Calculations on interstitial O solute at the asymmetric 52.2° Σ75 (3 -4 0)/(2 -11 10) boundary in fcc Cu (site ranked 1 of 96 from the most stable by a learned potential, 1.04 solute atoms per nm²) with PBEsol + Landauer transport (remark: the same calculation in r2SCAN missed its lab check on pure metals' clean boundaries; may depend on the cell's size) yield an excess specific resistance relative to the clean boundary of 0.082 fΩ m², a specific resistance of 0.277 fΩ m², a ⟨R⟩, average electron reflection probability of 24.5 % and a Landauer conductance divided by cross-sectional area of 0.8828 ×10¹⁵ S/m².
With LC-ωPBE-D3(BJ)/SMD//B3LYP-D4, we obtain for the aqueous cleavage of the Si-Ge bond of Si(GeH3)(OH)2-GeH3 (a cluster model of SiGe) by HF with acetic acid (3 further explicit waters, etchant at 1 mol/L, its parts already together, associative path) (remark: this method missed its lab check) a ΔG of the reactant complex vs. separated reactants (25 °C) of 18.7 kJ/mol, a free energy of TS1 (Si–F formation with H transfer) relative to the isolated reactants at 25 °C of 50.6 kJ/mol, a ΔG(INT1, adduct) at 25 °C relative to separated reactants of 44.6 kJ/mol, a Gibbs free energy of TS2 (Si–Ge bond cleavage) relative to the separated reactants at 25 °C of 71.2 kJ/mol, a Gibbs energy of the 2nd intermediate with respect to the infinitely separated reactants at 25 °C (bond ruptured, new group attached to the centre) of 56.7 kJ/mol and a relative free energy of TS3 (2 H transfers, 25 °C, isolated reactants = 0) of 52.5 kJ/mol.